When the (101) surface of tetragonal Mo5W4Zr (P4/mmm, #123) (t_film = 6.2 Å) is calculated with DFT (PBEsol), the work function is 4.00 eV.

We ran r²SCAN+rVV10 on the (11-20) surface of rhombohedral ZrScPSe (R3m, #160) (t_film = 9.2 Å) and found that its density of states within about 0.2 eV of the Fermi level is 0.577 states/eV per atom.

We ran PET-OMAD-S (machine-learned potential) on the (010) surface of orthorhombic HfSr2Te4 (Pbam, #55) (t_film = 19.7 Å) and found that its surface energy is 0.47 J/m².

We ran HSE12s on the (001) surface of tetragonal Cu2Pt (I4_1/amd, #141) (t_film = 16.7 Å) and found that its calculated band gap is 0.00 eV.

We ran vdW-DF3-opt2 on the (100) surface of tetragonal ordered CdSe0.5Te0.5 (P4/nmm, #129) (t_film = 8.3 Å) and found that its calculated smallest direct gap is 0.851 eV.

We ran PET-OMat-S (machine-learned potential) on a neutral Te vacancy (site 1 of 3) in Ti2MnTe6 (P-3m1) (36-atom cell, from the pure elements) (remark: doubtful: it includes the strain energy of another functional's geometry) and found that its formation energy is 1.13 eV.

We ran GAM on the (001) surface of monoclinic ordered KTe0.5Se1.5 (P2_1/c, #14) (t_film = 6.3 Å) and found that its ionization energy is 5.07 eV.

We ran r²SCAN+SOC on the neutral mercury vacancy (site 3 of 3) in tetragonal ZnHg6CdSe8 (P-42m, #111) (pure-element reservoirs, 32-atom supercell) (remark: doubtful: it includes the strain energy of another functional's geometry) and found that its formation energy is 2.23 eV.

We ran PET-OMAD-S (machine-learned potential) on tetragonal Sn2Al2Ba (P4/nmm, #129) and found that its volume is 26.6 Å³ per atom.

We ran hybrid DFT (HSE06) on a cadmium-on-indium substitution in rhombohedral Ga5InP6 (R3, #146) (on 1 of 4 sublattice sites) and found that its calculated widest gap near the Fermi level is 1.936 eV and its calculated gap between filled and empty levels is 0.000 eV.

We ran DFT (r2SCAN) on Sb substituting for P (site 3 of 3) in Ca2AgCu3P4 (P-4m2) (25% Sb) and found that its density of states within about 0.4 eV of the Fermi level is 0.327 states/eV per atom.

When a neutral W vacancy (next to 5 Ge and 5 Si) in WGeSi (I4mm) (36-atom cell) is calculated with OFR2, the density of states within about 0.4 eV of the Fermi level is 0.228 states/eV per atom.